Computed values

| compound | symmetry | method | formation energy per atom [eV/atom] |
|---|---|---|---|
| CsSn6Te8 | P-3 | r2SCAN+rVV10 | -0.37 |
| InGaAsP | R3m | r2SCAN meta-GGA | -0.37 |